Crystal  Symmetry  System  Method  Result  lab value
dihafnium sulfide  P6$_3$/mmc  +1.2% uniaxial strain parallel to [11$\bar{2}$0]  DFT (PBEsol)  average volume per atom 19.0 Å^3/atom  -
Ga4AlAs5  Imm2  -  hybrid DFT (HSE06)  computed smallest valence-to-conduction band gap at the same k-point 1.623 eV  Al0.2Ga0.8As (alloy, F-43m): band gap 1.7 eV (film, host layers of quantum well solar cell)